LMBJ predicts that Sb substituting for S (site 3 of 4) in ordered Cd$_{0.8}$Hg$_{0.2}$S$_{0.8}$Te$_{0.2}$ (#8) (1 in every 12 substituted) has a theoretical largest eigenvalue gap in the neighborhood of the Fermi level of 1.294 eV and a theoretical energy gap between occupied and unoccupied states of 0.000 eV.
MGGAC predicts that Sn$_{2}$AgYSe$_{4}$ (#10) has a theoretical largest eigenvalue gap in the neighborhood of the Fermi level of 0.891 eV and a theoretical energy gap between occupied and unoccupied states of 0.891 eV.